{"compound": "theta-Al2O3", "space_group": "C2/m", "system": "vacancy of Al next to a vacancy of O, charge +2, spin 3/2, on the Al site with 4 O at a mean 1.77 Å and the O site with 3 Al at a mean 1.83 Å, about Cs symmetry, nucleus: Al with 4 O at 1.75 to 1.80 Å, 3.39 Å from the atom with the most spin, mean of 2 alike", "method": "r2SCAN on HSE06 geometries", "remark": "the ground state is unsure", "e²qQ/h of ²⁷Al [MHz]": -8.03, "spin-up minus spin-down electron count in the atom's Voronoi cell [electrons]": -0.003}